Relaxed structures from a DFT study of a free-standing 0.76 nm diameter [2-1-10] nanowire of Pt2Al3 (P-3m1); 12 atoms per repeat

They can include metastable forms, forms that only their symmetry keeps from distorting, and reference structures, such as a clean host or a free molecule. Many lattices were held, and may come from another functional.

A wire (7 Al and 5 Pt atoms), relaxed in PBEsol:
12
Lattice="4.2083 0 0 0 19.2 0 0 -9.6 16.6277" pbc="T F F"
Al 2.104 5.754 5.236
Al 0 6.466 6.84
Al 2.104 2.521 7.117
Pt 2.104 5.047 7.532
Pt 0 8.582 7.946
Pt 0 1.64 7.969
Al 0 3.981 8.544
Al 2.104 7.59 8.702
Pt 0 6.25 9.448
Pt 2.104 2.758 9.712
Al 2.104 5.134 10.247
Al 0 1.876 10.474

A wire (7 Al and 5 Pt atoms), relaxed in r2SCAN:
12
Lattice="4.2083 0 0 0 19.2 0 0 -9.6 16.6277" pbc="T F F"
Al 2.104 5.764 5.238
Al 0 6.468 6.847
Al 2.104 2.525 7.136
Pt 2.104 5.046 7.517
Pt 0 8.586 7.932
Pt 0 1.639 7.955
Al 0 3.976 8.542
Al 2.104 7.583 8.701
Pt 0 6.245 9.456
Pt 2.104 2.758 9.738
Al 2.104 5.133 10.238
Al 0 1.878 10.466
